Calculated properties

Within HSE, NiV2Se4 [C2/m, No. 12] is found to have a theoretical Eg (direct) of 1.14 eV.